DFT results

Cd2PbGeP4 [I-4, tetragonal] / PET-MAD-S 1.6+D3(BJ) (machine-learned potential) / formation energy -0.06 eV/atom
Pd6MnNiS8 [P2/m, monoclinic] / MACE-MPA-0 (machine-learned potential) / formation energy -0.39 eV/atom